Relaxed structures from a DFT study of a neutral Te atom on Si's site in clean Si(001)-2×1, with its top layer of Sb

They can include metastable forms and reference structures, such as a clean host or a free molecule. Learned potentials proposed many of the starting structures, and made any amorphous part.

A slab (H32Sb16Si207Te), relaxed in r2SCAN+rVV10 with the first 64 atoms held:
256
Lattice="15.3748 0 0 0 15.3748 0 0 0 32.5" pbc="T T F"
H 1.133 1.922 6
H 2.711 1.922 6
H 4.977 1.922 6
H 6.554 1.922 6
H 8.82 1.922 6
H 10.398 1.922 6
H 12.664 1.922 6
H 14.242 1.922 6
H 1.133 5.766 6
H 2.711 5.766 6
H 4.977 5.766 6
H 6.554 5.766 6
H 8.82 5.766 6
H 10.398 5.766 6
H 12.664 5.766 6
H 14.242 5.766 6
H 1.133 9.609 6
H 2.711 9.609 6
H 4.977 9.609 6
H 6.554 9.609 6
H 8.82 9.609 6
H 10.398 9.609 6
H 12.664 9.609 6
H 14.242 9.609 6
H 1.133 13.453 6
H 2.711 13.453 6
H 4.977 13.453 6
H 6.554 13.453 6
H 8.82 13.453 6
H 10.398 13.453 6
H 12.664 13.453 6
H 14.242 13.453 6
Si 0 1.922 6.968
Si 3.844 1.922 6.968
Si 7.687 1.922 6.968
Si 11.531 1.922 6.968
Si 0 5.766 6.968
Si 3.844 5.766 6.968
Si 7.687 5.766 6.968
Si 11.531 5.766 6.968
Si 0 9.609 6.968
Si 3.844 9.609 6.968
Si 7.687 9.609 6.968
Si 11.531 9.609 6.968
Si 0 13.453 6.968
Si 3.844 13.453 6.968
Si 7.687 13.453 6.968
Si 11.531 13.453 6.968
Si 0 0 8.327
Si 3.844 0 8.327
Si 7.687 0 8.327
Si 11.531 0 8.327
Si 0 3.844 8.327
Si 3.844 3.844 8.327
Si 7.687 3.844 8.327
Si 11.531 3.844 8.327
Si 0 7.687 8.327
Si 3.844 7.687 8.327
Si 7.687 7.687 8.327
Si 11.531 7.687 8.327
Si 0 11.531 8.327
Si 3.844 11.531 8.327
Si 7.687 11.531 8.327
Si 11.531 11.531 8.327
Si 1.922 0 9.683
Si 5.766 0 9.687
Si 9.609 0 9.681
Si 13.452 0 9.687
Si 1.922 3.844 9.683
Si 5.766 3.844 9.687
Si 9.609 3.844 9.682
Si 13.453 3.843 9.688
Si 1.922 7.688 9.682
Si 5.766 7.688 9.687
Si 9.609 7.688 9.681
Si 13.453 7.688 9.687
Si 1.922 11.532 9.682
Si 5.766 11.531 9.686
Si 9.609 11.531 9.681
Si 13.452 11.53 9.685
Si 1.922 1.921 11.04
Si 5.767 1.922 11.047
Si 9.61 1.922 11.038
Si 13.453 1.921 11.049
Si 1.922 5.766 11.039
Si 5.766 5.766 11.047
Si 9.609 5.766 11.037
Si 13.452 5.767 11.047
Si 1.922 9.61 11.039
Si 5.767 9.61 11.048
Si 9.61 9.61 11.037
Si 13.453 9.61 11.048
Si 1.921 13.453 11.04
Si 5.767 13.452 11.046
Si 9.609 13.452 11.036
Si 13.449 13.451 11.044
Si 0.005 1.92 12.404
Si 3.841 1.921 12.402
Si 7.695 1.921 12.402
Si 11.524 1.921 12.403
Si 0.004 5.768 12.402
Si 3.839 5.767 12.401
Si 7.694 5.767 12.401
Si 11.524 5.768 12.402
Si 0.005 9.611 12.403
Si 3.84 9.611 12.402
Si 7.695 9.611 12.402
Si 11.525 9.611 12.402
Si -0.001 13.45 12.397
Si 3.84 13.451 12.4
Si 7.695 13.451 12.4
Si 11.524 13.452 12.4
Si 0.006 3.846 13.759
Si 3.836 3.844 13.759
Si 7.698 3.845 13.759
Si 11.521 3.845 13.76
Si 0.008 7.69 13.762
Si 3.837 7.689 13.76
Si 7.698 7.689 13.761
Si 11.521 7.69 13.761
Si 0.006 11.533 13.762
Si 3.839 11.531 13.762
Si 7.699 11.532 13.762
Si 11.52 11.532 13.762
Si 0.001 15.367 13.759
Si 3.84 15.372 13.759
Si 7.699 15.372 13.76
Si 11.52 15.372 13.76
Si 13.445 0.001 15.105
Si 1.921 3.843 15.132
Si 5.768 3.844 15.099
Si 9.609 3.846 15.14
Si 13.449 3.849 15.102
Si 1.924 7.69 15.136
Si 5.768 7.691 15.102
Si 9.61 7.692 15.141
Si 13.45 7.693 15.103
Si 1.922 11.533 15.135
Si 5.771 11.531 15.105
Si 9.61 11.533 15.144
Si 13.449 11.534 15.103
Si 1.921 15.358 15.124
Si 5.772 15.368 15.103
Si 9.61 15.37 15.14
Si 5.766 1.919 16.446
Si 5.767 5.768 16.449
Si 1.905 1.905 16.474
Si 9.608 1.92 16.501
Si 13.44 1.928 16.453
Si 1.923 5.766 16.499
Si 9.61 5.77 16.507
Si 13.448 5.772 16.454
Si 1.923 9.614 16.501
Si 5.771 9.611 16.458
Si 9.61 9.612 16.514
Si 13.447 9.614 16.458
Si 1.941 13.448 16.509
Si 5.779 13.448 16.463
Si 9.612 13.452 16.516
Si 13.453 13.454 16.457
Si 3.849 1.89 17.794
Si 7.662 1.915 17.834
Si 11.548 1.936 17.847
Si 15.341 1.916 17.821
Si 3.873 5.763 17.831
Si 7.66 5.774 17.838
Si 11.555 5.782 17.846
Si 15.347 5.77 17.831
Si 3.872 9.617 17.834
Si 15.347 9.616 17.832
Si 15.359 13.458 17.826
Si 7.663 9.615 17.851
Si 11.556 9.621 17.853
Si 3.893 13.434 17.855
Si 7.669 13.444 17.859
Si 11.561 13.456 17.85
Si 3.841 3.805 19.136
Si 7.652 0.001 19.205
Si 11.576 0.012 19.201
Si 15.34 0.001 19.188
Si 7.642 3.844 19.181
Si 15.323 3.838 19.173
Si 11.553 3.867 19.21
Si 3.877 7.695 19.185
Si 7.647 7.69 19.208
Si 11.567 7.699 19.218
Si 15.331 7.693 19.188
Si 3.929 11.512 19.23
Si 7.67 11.523 19.233
Si 11.576 11.539 19.22
Si 15.361 11.542 19.183
Si 3.89 15.371 19.19
Si 1.905 3.831 20.447
Si 9.616 0.014 20.478
Si 5.716 3.754 20.545
Si 9.581 3.869 20.498
Si 1.918 7.691 20.461
Si 9.6 7.742 20.507
Si 1.945 11.527 20.467
Si 9.625 11.532 20.526
Si 1.927 15.366 20.46
Si 13.464 0.007 20.634
Si 13.453 3.847 20.623
Si 5.751 7.707 20.624
Si 13.461 7.704 20.642
Si 13.488 11.558 20.618
Si 5.767 15.358 20.64
Si 5.812 11.482 20.703
Si 1.92 1.915 21.78
Si 9.619 1.942 21.808
Si 5.574 5.686 21.81
Si 1.873 5.757 21.765
Si 9.648 5.812 21.818
Si 1.965 9.607 21.794
Si 1.939 13.448 21.793
Si 9.619 13.481 21.821
Si 9.64 9.626 21.899
Si 5.761 1.908 22.032
Si 13.466 1.932 22.022
Si 13.441 5.762 22.012
Si 13.511 9.65 22.005
Si 5.786 13.447 22.044
Si 13.47 13.466 22.03
Si 5.874 9.553 22.136
Si 0.119 1.918 23.248
Si 3.724 1.911 23.244
Si 3.679 5.746 23.205
Si 0.086 5.762 23.247
Si 0.153 9.615 23.245
Si 11.441 1.946 23.254
Si 7.803 1.973 23.257
Si 11.449 5.82 23.303
Si 3.777 9.596 23.257
Si 11.529 9.663 23.266
Si 0.129 13.449 23.251
Si 3.747 13.445 23.255
Si 7.807 13.497 23.279
Si 11.446 13.471 23.265
Te 7.62 6.032 23.44
Si 7.914 9.581 23.475
Sb 11.113 0.029 24.94
Sb 0.443 3.841 24.928
Sb 3.39 3.843 24.912
Sb 0.453 7.684 24.925
Sb 3.407 7.659 24.911
Sb 0.472 11.528 24.937
Sb 3.421 11.52 24.938
Sb 0.452 15.372 24.933
Sb 3.4 15.37 24.934
Sb 8.168 0.061 24.955
Sb 11.138 3.864 24.955
Sb 11.489 7.77 24.98
Sb 8.201 11.613 25.016
Sb 11.125 11.567 24.969
Sb 8.226 3.775 25.069
Sb 8.755 8.213 25.576

A slab (H32Sb16Si207Te), relaxed in r2SCAN+rVV10 with the first 64 atoms held:
256
Lattice="15.3748 0 0 0 15.3748 0 0 0 32.5" pbc="T T F"
H 1.133 1.922 6
H 2.711 1.922 6
H 4.977 1.922 6
H 6.554 1.922 6
H 8.82 1.922 6
H 10.398 1.922 6
H 12.664 1.922 6
H 14.242 1.922 6
H 1.133 5.766 6
H 2.711 5.766 6
H 4.977 5.766 6
H 6.554 5.766 6
H 8.82 5.766 6
H 10.398 5.766 6
H 12.664 5.766 6
H 14.242 5.766 6
H 1.133 9.609 6
H 2.711 9.609 6
H 4.977 9.609 6
H 6.554 9.609 6
H 8.82 9.609 6
H 10.398 9.609 6
H 12.664 9.609 6
H 14.242 9.609 6
H 1.133 13.453 6
H 2.711 13.453 6
H 4.977 13.453 6
H 6.554 13.453 6
H 8.82 13.453 6
H 10.398 13.453 6
H 12.664 13.453 6
H 14.242 13.453 6
Si 0 1.922 6.968
Si 3.844 1.922 6.968
Si 7.687 1.922 6.968
Si 11.531 1.922 6.968
Si 0 5.766 6.968
Si 3.844 5.766 6.968
Si 7.687 5.766 6.968
Si 11.531 5.766 6.968
Si 0 9.609 6.968
Si 3.844 9.609 6.968
Si 7.687 9.609 6.968
Si 11.531 9.609 6.968
Si 0 13.453 6.968
Si 3.844 13.453 6.968
Si 7.687 13.453 6.968
Si 11.531 13.453 6.968
Si 0 0 8.327
Si 3.844 0 8.327
Si 7.687 0 8.327
Si 11.531 0 8.327
Si 0 3.844 8.327
Si 3.844 3.844 8.327
Si 7.687 3.844 8.327
Si 11.531 3.844 8.327
Si 0 7.687 8.327
Si 3.844 7.687 8.327
Si 7.687 7.687 8.327
Si 11.531 7.687 8.327
Si 0 11.531 8.327
Si 3.844 11.531 8.327
Si 7.687 11.531 8.327
Si 11.531 11.531 8.327
Si 1.922 -0.001 9.682
Si 5.766 0 9.686
Si 9.609 0 9.681
Si 13.452 0.002 9.685
Si 1.922 3.843 9.682
Si 5.766 3.843 9.687
Si 9.609 3.843 9.681
Si 13.453 3.843 9.687
Si 1.922 7.688 9.683
Si 5.766 7.687 9.687
Si 9.609 7.687 9.682
Si 13.453 7.688 9.688
Si 1.922 11.531 9.683
Si 5.766 11.531 9.687
Si 9.609 11.531 9.681
Si 13.452 11.531 9.687
Si 1.922 1.921 11.039
Si 5.767 1.921 11.047
Si 9.61 1.921 11.037
Si 13.453 1.922 11.048
Si 1.922 5.765 11.039
Si 5.766 5.765 11.047
Si 9.609 5.765 11.037
Si 13.452 5.765 11.047
Si 1.922 9.61 11.04
Si 5.767 9.609 11.047
Si 9.61 9.609 11.037
Si 13.453 9.61 11.049
Si 1.921 13.453 11.04
Si 5.767 13.454 11.046
Si 9.609 13.454 11.036
Si 13.449 13.455 11.043
Si 0.005 1.92 12.403
Si 3.84 1.921 12.401
Si 7.695 1.921 12.402
Si 11.525 1.92 12.402
Si 0.004 5.763 12.401
Si 3.839 5.764 12.401
Si 7.694 5.764 12.401
Si 11.524 5.764 12.401
Si 0.005 9.612 12.404
Si 3.841 9.61 12.402
Si 7.695 9.61 12.402
Si 11.524 9.61 12.403
Si 3.841 13.454 12.4
Si 7.695 13.455 12.4
Si 11.524 13.454 12.4
Si 15.373 13.456 12.397
Si 3.839 0 13.762
Si 7.699 0 13.762
Si 11.52 -0.001 13.762
Si 0.008 3.842 13.762
Si 3.837 3.842 13.761
Si 7.698 3.842 13.761
Si 11.521 3.842 13.761
Si 0.006 7.685 13.759
Si 3.836 7.687 13.759
Si 7.698 7.686 13.759
Si 11.52 7.686 13.76
Si 0.001 11.539 13.758
Si 3.841 11.534 13.759
Si 7.699 11.534 13.759
Si 11.52 11.534 13.759
Si 0.006 15.373 13.762
Si 5.771 0 15.104
Si 9.61 -0.001 15.144
Si 1.924 3.841 15.137
Si 5.769 3.84 15.102
Si 9.61 3.839 15.141
Si 13.45 3.838 15.103
Si 1.92 7.688 15.132
Si 5.768 7.687 15.099
Si 9.609 7.685 15.14
Si 13.449 7.682 15.101
Si 1.921 11.548 15.123
Si 5.773 11.538 15.103
Si 9.61 11.536 15.14
Si 13.445 11.53 15.105
Si 1.923 15.372 15.134
Si 13.449 15.372 15.103
Si 5.767 5.763 16.449
Si 5.767 9.612 16.446
Si 1.923 1.916 16.5
Si 5.772 1.92 16.458
Si 9.61 1.919 16.513
Si 13.447 1.918 16.458
Si 1.924 5.765 16.5
Si 9.61 5.761 16.507
Si 13.448 5.759 16.454
Si 1.904 9.627 16.473
Si 9.608 9.611 16.502
Si 13.44 9.602 16.453
Si 1.942 13.457 16.509
Si 5.78 13.457 16.463
Si 9.612 13.454 16.516
Si 13.453 13.452 16.457
Si 3.873 1.914 17.832
Si 15.347 1.914 17.831
Si 11.555 5.749 17.847
Si 3.874 5.768 17.833
Si 7.66 5.757 17.839
Si 15.347 5.761 17.83
Si 3.848 9.643 17.792
Si 7.663 9.615 17.835
Si 11.547 9.594 17.848
Si 15.341 9.614 17.821
Si 11.561 13.45 17.85
Si 15.36 13.448 17.825
Si 7.664 1.917 17.852
Si 11.556 1.911 17.853
Si 3.895 13.471 17.856
Si 7.669 13.462 17.86
Si 3.841 7.73 19.134
Si 3.929 0.019 19.23
Si 7.67 0.008 19.233
Si 3.877 3.835 19.185
Si 7.648 3.841 19.209
Si 11.566 3.833 19.219
Si 15.332 3.837 19.186
Si 7.642 7.686 19.183
Si 11.551 7.664 19.213
Si 15.323 7.693 19.174
Si 3.893 11.535 19.191
Si 7.652 11.529 19.206
Si 11.576 11.519 19.2
Si 15.341 11.53 19.186
Si 11.576 15.367 19.22
Si 15.361 15.363 19.182
Si 1.905 7.7 20.446
Si 1.946 0.004 20.467
Si 9.626 0 20.524
Si 1.918 3.839 20.46
Si 9.6 3.791 20.51
Si 9.58 7.658 20.504
Si 5.714 7.779 20.543
Si 1.928 11.539 20.459
Si 9.617 11.515 20.478
Si 5.751 3.821 20.623
Si 13.461 3.827 20.64
Si 13.452 7.685 20.624
Si 5.77 11.545 20.645
Si 13.465 11.525 20.631
Si 13.488 15.348 20.618
Si 5.812 0.049 20.702
Si 1.965 1.924 21.794
Si 9.643 5.717 21.832
Si 1.873 5.774 21.763
Si 5.566 5.844 21.799
Si 1.923 9.616 21.779
Si 9.619 9.588 21.81
Si 9.62 13.424 21.818
Si 1.939 13.457 21.792
Si 9.64 1.905 21.898
Si 13.512 1.882 22.005
Si 13.441 5.767 22.01
Si 5.767 9.618 22.038
Si 13.467 9.603 22.019
Si 13.471 13.439 22.03
Si 5.786 13.459 22.044
Si 5.875 1.975 22.138
Si 0.154 1.917 23.245
Si 0.085 5.767 23.245
Si 3.677 5.785 23.202
Si 0.12 9.614 23.246
Si 3.727 9.617 23.245
Si 3.778 1.935 23.257
Si 11.53 1.87 23.264
Si 11.453 5.712 23.306
Si 7.811 9.551 23.269
Si 11.445 9.589 23.251
Si 7.809 13.41 23.276
Si 11.445 13.433 23.263
Si 0.13 13.456 23.251
Si 3.747 13.461 23.255
Te 7.606 5.521 23.448
Si 7.918 1.954 23.476
Sb 0.47 0.003 24.937
Sb 3.419 0.011 24.938
Sb 0.456 3.848 24.925
Sb 3.41 3.873 24.91
Sb 0.438 7.689 24.926
Sb 3.385 7.686 24.913
Sb 0.455 11.532 24.933
Sb 3.402 11.535 24.934
Sb 11.109 11.502 24.94
Sb 11.498 3.761 24.982
Sb 11.168 7.675 24.955
Sb 8.162 11.474 24.954
Sb 8.2 15.294 25.009
Sb 11.131 15.337 24.965
Sb 8.262 7.759 25.091
Sb 8.754 3.358 25.562

A slab (H32Sb16Si207Te), relaxed in r2SCAN+rVV10 with the first 64 atoms held:
256
Lattice="15.3748 0 0 0 15.3748 0 0 0 32.5" pbc="T T F"
H 1.133 1.922 6
H 2.711 1.922 6
H 4.977 1.922 6
H 6.554 1.922 6
H 8.82 1.922 6
H 10.398 1.922 6
H 12.664 1.922 6
H 14.242 1.922 6
H 1.133 5.766 6
H 2.711 5.766 6
H 4.977 5.766 6
H 6.554 5.766 6
H 8.82 5.766 6
H 10.398 5.766 6
H 12.664 5.766 6
H 14.242 5.766 6
H 1.133 9.609 6
H 2.711 9.609 6
H 4.977 9.609 6
H 6.554 9.609 6
H 8.82 9.609 6
H 10.398 9.609 6
H 12.664 9.609 6
H 14.242 9.609 6
H 1.133 13.453 6
H 2.711 13.453 6
H 4.977 13.453 6
H 6.554 13.453 6
H 8.82 13.453 6
H 10.398 13.453 6
H 12.664 13.453 6
H 14.242 13.453 6
Si 0 1.922 6.968
Si 3.844 1.922 6.968
Si 7.687 1.922 6.968
Si 11.531 1.922 6.968
Si 0 5.766 6.968
Si 3.844 5.766 6.968
Si 7.687 5.766 6.968
Si 11.531 5.766 6.968
Si 0 9.609 6.968
Si 3.844 9.609 6.968
Si 7.687 9.609 6.968
Si 11.531 9.609 6.968
Si 0 13.453 6.968
Si 3.844 13.453 6.968
Si 7.687 13.453 6.968
Si 11.531 13.453 6.968
Si 0 0 8.327
Si 3.844 0 8.327
Si 7.687 0 8.327
Si 11.531 0 8.327
Si 0 3.844 8.327
Si 3.844 3.844 8.327
Si 7.687 3.844 8.327
Si 11.531 3.844 8.327
Si 0 7.687 8.327
Si 3.844 7.687 8.327
Si 7.687 7.687 8.327
Si 11.531 7.687 8.327
Si 0 11.531 8.327
Si 3.844 11.531 8.327
Si 7.687 11.531 8.327
Si 11.531 11.531 8.327
Si 1.922 0 9.683
Si 5.766 0 9.686
Si 9.609 0 9.682
Si 13.453 0.002 9.684
Si 1.922 3.843 9.682
Si 5.766 3.844 9.687
Si 9.609 3.843 9.682
Si 13.453 3.843 9.687
Si 1.922 7.688 9.682
Si 5.766 7.687 9.687
Si 9.609 7.688 9.682
Si 13.453 7.688 9.687
Si 1.922 11.531 9.682
Si 5.766 11.531 9.686
Si 9.609 11.531 9.682
Si 13.453 11.53 9.685
Si 1.922 1.921 11.039
Si 5.766 1.922 11.047
Si 9.609 1.921 11.039
Si 13.453 1.921 11.048
Si 1.922 5.766 11.038
Si 5.766 5.765 11.047
Si 9.61 5.765 11.038
Si 13.453 5.765 11.046
Si 1.922 9.61 11.039
Si 5.766 9.609 11.047
Si 9.609 9.609 11.039
Si 13.453 9.61 11.048
Si 1.922 13.453 11.04
Si 5.766 13.453 11.046
Si 9.609 13.453 11.039
Si 13.452 13.453 11.039
Si 0.006 1.921 12.403
Si 3.84 1.921 12.402
Si 7.692 1.921 12.402
Si 11.525 1.92 12.403
Si 0.004 5.766 12.401
Si 3.839 5.766 12.402
Si 7.693 5.765 12.402
Si 11.526 5.765 12.401
Si 0.005 9.611 12.403
Si 3.84 9.609 12.402
Si 7.692 9.61 12.402
Si 11.525 9.61 12.403
Si -0.001 13.454 12.394
Si 3.841 13.453 12.402
Si 7.691 13.453 12.402
Si 11.529 13.452 12.396
Si 3.839 -0.001 13.762
Si 7.694 0 13.762
Si 0.007 3.844 13.761
Si 3.836 3.844 13.761
Si 7.697 3.844 13.761
Si 11.523 3.843 13.761
Si 0.007 7.688 13.76
Si 3.836 7.687 13.761
Si 7.696 7.687 13.761
Si 11.523 7.686 13.761
Si 0.005 11.538 13.757
Si 3.84 11.531 13.761
Si 7.694 11.531 13.762
Si 11.525 11.535 13.759
Si 0.005 15.37 13.759
Si 11.524 15.37 13.759
Si 5.767 0 15.11
Si 13.451 0 15.105
Si 1.922 3.843 15.134
Si 5.767 3.843 15.103
Si 9.61 3.841 15.138
Si 13.453 3.844 15.104
Si 1.921 7.69 15.135
Si 5.766 7.688 15.103
Si 9.61 7.687 15.137
Si 13.452 7.686 15.104
Si 1.92 11.541 15.126
Si 5.767 11.531 15.11
Si 9.611 11.537 15.133
Si 13.452 11.53 15.105
Si 1.921 15.367 15.13
Si 9.61 15.367 15.132
Si 1.913 1.913 16.489
Si 5.768 1.925 16.461
Si 9.618 1.913 16.495
Si 13.451 1.924 16.458
Si 1.92 5.766 16.5
Si 5.767 5.765 16.453
Si 9.611 5.764 16.505
Si 13.452 5.765 16.456
Si 1.911 9.623 16.486
Si 5.768 9.606 16.46
Si 9.618 9.616 16.494
Si 13.451 9.606 16.458
Si 1.936 13.453 16.508
Si 5.769 13.453 16.467
Si 9.601 13.453 16.509
Si 13.454 13.452 16.455
Si 3.859 1.911 17.826
Si 7.674 1.91 17.833
Si 11.556 1.923 17.843
Si 15.35 1.92 17.835
Si 3.869 5.767 17.833
Si 7.662 5.763 17.839
Si 11.556 5.765 17.843
Si 15.35 5.765 17.838
Si 3.855 9.626 17.82
Si 7.673 9.616 17.833
Si 11.555 9.605 17.843
Si 15.349 9.61 17.835
Si 11.552 13.452 17.833
Si 15.359 13.451 17.828
Si 3.881 13.455 17.862
Si 7.657 13.451 17.862
Si 3.895 0.012 19.218
Si 7.651 0.007 19.22
Si 3.846 3.833 19.173
Si 7.686 3.833 19.183
Si 11.564 3.846 19.206
Si 15.336 3.843 19.196
Si 3.841 7.705 19.165
Si 7.685 7.694 19.184
Si 11.563 7.682 19.207
Si 15.337 7.688 19.195
Si 3.89 11.523 19.217
Si 7.647 11.52 19.219
Si 11.566 11.533 19.193
Si 15.344 11.535 19.189
Si 11.569 15.371 19.194
Si 15.347 15.369 19.188
Si 1.925 0.004 20.48
Si 9.617 0.004 20.488
Si 5.76 3.649 20.502
Si 1.913 3.843 20.493
Si 9.615 3.851 20.513
Si 1.914 7.688 20.491
Si 9.614 7.674 20.515
Si 5.752 7.888 20.49
Si 1.922 11.527 20.48
Si 9.614 11.522 20.486
Si 13.455 3.837 20.629
Si 13.454 7.692 20.629
Si 13.457 11.545 20.612
Si 13.46 15.357 20.611
Si 5.775 0.014 20.675
Si 5.769 11.518 20.673
Si 1.92 1.922 21.818
Si 9.624 1.923 21.828
Si 1.872 5.766 21.823
Si 1.918 9.608 21.817
Si 9.62 9.603 21.827
Si 9.614 13.45 21.803
Si 1.924 13.453 21.8
Si 9.653 5.761 21.871
Si 13.462 1.894 21.993
Si 13.458 5.765 22.007
Si 13.459 9.633 21.995
Si 5.77 13.453 22.048
Si 13.457 13.451 22.024
Si 5.782 1.919 22.113
Te 5.772 5.771 22.127
Si 5.773 9.612 22.106
Si 0.086 1.911 23.249
Si 11.469 1.904 23.25
Si 0.083 9.622 23.248
Si 11.463 9.618 23.25
Si 3.714 1.95 23.302
Si 7.843 1.959 23.326
Si 0.059 5.765 23.27
Si 11.492 5.761 23.286
Si 3.709 9.581 23.303
Si 7.834 9.564 23.318
Si 7.806 13.449 23.264
Si 11.429 13.449 23.257
Si 0.111 13.454 23.255
Si 3.733 13.453 23.261
Si 3.446 5.767 23.496
Si 8.107 5.75 23.582
Sb 0.439 -0.001 24.941
Sb 0.261 7.712 24.949
Sb 0.441 11.534 24.941
Sb 11.099 11.529 24.943
Sb 11.102 15.368 24.943
Sb 0.267 3.82 24.952
Sb 11.343 3.804 24.958
Sb 11.317 7.717 24.96
Sb 3.387 11.539 24.951
Sb 8.151 11.534 24.954
Sb 3.387 15.368 24.951
Sb 8.156 15.36 24.957
Sb 3.252 3.798 25.069
Sb 8.358 3.775 25.125
Sb 3.246 7.736 25.071
Sb 8.339 7.739 25.113
